First-principles data

r²SCAN run on tetragonal Hg3Zn3Se2S4 (P-4m2) finished: B0 = 64 GPa
r²SCAN run on Rb2Ag5Au5 (Pmmm) finished: B0 = 68 GPa
r²SCAN run on hexagonal CrMnSi4 (P6222) finished: B0 = 194 GPa
r²SCAN run on tetragonal CeMgSbN (P4/nmm) finished: B0 = 62 GPa
r²SCAN run on In2GaO4 (Fd-3m) finished: B0 = 158 GPa
r²SCAN+rVV10 run on cubic Ca2PtAg (Fm-3m) finished: B0 = 61 GPa
r²SCAN+rVV10 run on orthorhombic Pb3Hf2S7 (Cmc21) finished: B0 = 61 GPa
PBEsol run on TiVC2 (R-3m) finished: B0 = 299 GPa